An O atom (bonded to 1 In and 2 Ga; 2.82 Å from the defect) at interstitial H (charge +1; as a hydroxyl; nearest metals Ga at 2.3 Å, Zn at 2.6 Å, Zn at 2.7 Å, Ga at 2.9 Å and In at 3.1 Å) in InGaZnO4 in a low-density amorphous state at 5.53 g/cm³ was studied in r2SCAN meta-GGA (remark: such values missed their lab check; a learned potential made the glass), where its ¹⁷O quadrupole coupling constant (C_Q) equals 3.62 MHz and its quadrupole asymmetry parameter η equals 0.32.